Computed values

[DFT (LDA)] TaCoSe2 (P21/c), P = 6 GPa: theoretical band gap = 0.00 eV
[HSE06+D3(BJ)] C5H7N11O6 (P-1), at 3 GPa (remark: doubtful: the cell isn't fully relaxed): theoretical band gap = 3.01 eV
[WC] W2Au (C2/m): theoretical band gap = 0.00 eV
[DFT-r2SCAN] ZrRh8 (I4/mmm): theoretical band gap = 0.00 eV